DFT results

At the HSE06 level, NaBe(CO3)(OH) (No. 4) shows a calculated lowest direct bandgap of 7.53 eV.
According to HSE06+D3, Na4NbS2F3 (No. 160) has a calculated lowest direct bandgap of 2.19 eV, a density of 3.67 g/cm3 and an E_compound − E_competing phases of 10 meV/atom.
At the r²SCAN+U level, Li2CrCl4 (Cmmm) shows a calculated lowest direct bandgap of 1.38 eV.
According to HSE06, TcSBr (I-4m2) has a calculated lowest direct bandgap of 1.21 eV.
At the HSE06 level, TlAgB2Se4 (No. 10) shows a calculated lowest direct bandgap of 1.59 eV.
According to HSEsol, potassium palladium chloride (K10Pd5Cl24) (No. 123) has a calculated lowest direct bandgap of 1.71 eV, a density of 2.72 g/cm3 and an E_compound − E_competing phases of 14 meV/atom.
At the HSE06 level, lead platinum fluoride (PbPtF6) (No. 166) shows a calculated lowest direct bandgap of 4.36 eV.
At the r²SCAN level, NaNi(SO4)F (No. 15) shows a calculated lowest direct bandgap of 2.99 eV.
According to HSE06, barium copper phosphide (BaCuP) (No. 194) has a calculated lowest direct bandgap of 0.94 eV, a density of 5.45 g/cm3 and an E_compound − E_competing phases of -94 meV/atom.
According to HSE06, zinc beryllium sulfide (ZnBeS2) (No. 8) has a calculated lowest direct bandgap of 4.71 eV.
According to HSE06, cesium gold arsenide (CsAu2As) (No. 166) has a calculated lowest direct bandgap of 2.27 eV.
According to HSE06, cesium cadmium aluminum telluride (CsCdAlTe3) (No. 17) has a calculated lowest direct bandgap of 2.10 eV.
At the HSE06 level, CaCO2(SO4) (C2) shows a calculated lowest direct bandgap of 7.10 eV, a density of 2.14 g/cm3 and an E_compound − E_competing phases of 71 meV/atom.
At the HSE06 level, thallium gallium ditelluride (No. 140) shows a calculated lowest direct bandgap of 0.92 eV.
According to r²SCAN, lithium silver tantalum oxide (Li2AgTaO4) (No. 13) has a calculated lowest direct bandgap of 2.81 eV.
According to HSE06, rubidium lithium beryllium fluoride (RbLiBeF4) (No. 173) has a calculated lowest direct bandgap of 9.24 eV.